W3Hf2Ta3C8 (P2/m) | DFT-r2SCAN | ΔE_f -0.53 eV per atom
KTlZn2As2 (P-3m1) | vdW-DF-cx | ΔE_f -0.25 eV per atom
VTiTaGe3 (Imm2) | DFT-r2SCAN | ΔE_f -0.14 eV per atom
BaAg2GaSe4 (I-42m) | PET-OMAD-S (machine-learned potential) | ΔE_f -0.74 eV per atom
SrLaAgSe3 (C2/m) | DFT-r2SCAN | ΔE_f -1.79 eV per atom
C8H2I4O4 (C2/m) | rVV10 | ΔE_f -0.39 eV per atom
FeRh2Ag (P4/mmm) | SevenNet-0 (machine-learned potential) (remark: not the ground state; doubtful: it relaxed to a cell whose proportions differ from the given one's by over 8%) | ΔE_f 0.06 eV per atom
SnReS4 (P2/m) | DFT-r2SCAN (remark: doubtful: it includes the strain energy of another functional's geometry) | ΔE_f -0.35 eV per atom